selenium impurity at the CSL Σ9 (221)[1-10] symmetric tilt boundary in fcc copper, X_Cu substitutional at the GB, distance to GB plane 0.5 Å, one X atom per 0.77 nm²
functional: DFT-r2SCAN
remark: this method missed its lab check
dopant or impurity segregation energy, bulk Cu substitutional site as zero (negative if trapped): -0.64 eV

titanium at the coincidence-site-lattice interface between copper (111) and titanium-terminated TiN(111), most stable interstitial configuration, interfacial area of 0.66 nm² per solute, 4:3 surface-cell matching, rotated 30°, strains of -2.4% and -2.4% applied to TiN
functional: DFT-r2SCAN
remark: not checked against measurements; an idealized interface, with no sites tried inside the TiN
dopant or impurity segregation energy, bulk Cu substitutional site as zero (negative if trapped): 1.05 eV

Al at the coincidence interface of Cu(111) with Al-terminated wurtzite AlN(0001), solute replacing the most open Cu atom, one per 0.72 nm², 13:9 surface-cell coincidence, 13.9° rotation, strain on AlN -2.2% and -2.2%
functional: DFT-r2SCAN
remark: not checked against measurements; an idealized interface, with no sites tried inside the AlN
dopant or impurity segregation energy, bulk Cu substitutional site as zero (negative if trapped): 0.12 eV

Ti solute atom at a CSL interface of Cu(111) and Ru(0001), substituting on the most open Cu site, one solute atom per 0.72 nm², matched at 13:12 surface cells, rotated by 16.1°, Ru strained by -2.7% and -2.7%
functional: DFT-r2SCAN
remark: not checked against measurements; an idealized interface, with no sites tried inside the Ru
dopant or impurity segregation energy, bulk Cu substitutional site as zero (negative if trapped): -1.04 eV

Al at the coincidence interface of Cu(111) with bcc Ta(110), Cu site, d = 3.1 Å from interface, 0.78 nm²/solute atom, surface cells 14:10, twist θ = 10.2°, ε(Ta) = 3.1% and -2.7%
functional: DFT-r2SCAN
remark: not checked against measurements; an idealized interface, with no sites tried inside the Ta
dopant or impurity segregation energy, bulk Cu substitutional site as zero (negative if trapped): -0.08 eV

Co at the Cu/TaN coincidence phase boundary, (111) plane of Cu against the N-terminated (0001) plane of WC-type TaN, Γ = 1/0.66 atoms/nm², 4:3 interface supercell, twisted by 30°, TaN lattice strained -0.6% and -0.6%
functional: RPBE
remark: not checked against measurements; an idealized interface, with no sites tried inside the TaN
lowest segregation energy, referenced to a substitutional site in bulk Cu (negative values favour segregation): -0.41 eV

Ti at the Cu(111)/C-terminated 3C-SiC(-1-1-1) coincidence interface, Γ = 1/0.72 atoms/nm², 13:9 interface supercell, twisted by 13.9°, SiC lattice strained -1.4% and -1.4%
functional: RPBE
remark: not checked against measurements; an idealized interface, with no sites tried inside the SiC
lowest segregation energy, referenced to a substitutional site in bulk Cu (negative values favour segregation): -1.82 eV

Sn at the coherent interface of Cu(111) with two sheets of h-BN, one solute atom per 0.66 nm², matched at 1:1 surface cells, rotated by 0°, BN strained by 0.7% and 0.7%
functional: RPBE+D4
remark: not checked against measurements; an idealized interface, with no sites tried inside the BN
lowest segregation energy, referenced to a substitutional site in bulk Cu (negative values favour segregation): -1.10 eV

magnesium at the coincidence-lattice interface of copper (111) with the aluminum-terminated (0001) face of α-phase Al<sub>2</sub>O<sub>3</sub>, solute replacing the most open Cu atom, one per 0.72 nm², 13:4 surface-cell coincidence, 13.9° rotation, strain on Al<sub>2</sub>O<sub>3</sub> -4.2% and -4.2%
functional: DFT-r2SCAN
remark: not checked against measurements; an idealized interface, with no sites tried inside the Al2O3; the cell's two interfaces act on each other across the thin layer; the solute relaxes over 1 Å off that site
dopant or impurity segregation energy, bulk Cu substitutional site as zero (negative if trapped): -1.11 eV